According to vdW-DF2, an ordered Mg$_{0.5}$Hg$_{0.5}$S(100) slab (Pna2$_{1}$) (10.6-Å-thick slab) has an electron affinity χ of 4.32 eV.
At the SevenNet-0 (machine-learned potential) level, a Mg$_{2}$AgGaS$_{4}$(100) slab (I-42m) (5.7-Å-thick slab) shows a surface energy γ of 0.78 J/m².
At the r2SCAN level, Mo$_\text{Si}$ in tetragonal SiS$_{2}$ (I-42d) (1/8 substitution) shows a cell length a of 5.551 angstrom, a c lattice constant of 8.938 angstrom, a mean distance between the dopant and its 4 nearest neighbours of 2.252 angstrom and a relative change in volume per atom of 3.016 %.
At the HSE06 level, neutral V$_\text{Pt}$ (site 2 of 3) in Th$_{3}$Pt$_{4}$ (R-3) (28 atoms/cell) shows a density of states within about 0.4 eV of the Fermi energy of 0.532 states/eV per atom.